LaZnPO (P4/nmm), lanthanum-on-zinc antisite (LaZn), defect formation energy minimized over growth conditions
functional: r2SCAN with HSE06 band edges
remark: further charges may be stable
formation energy with the Fermi level at midgap: 2.58 eV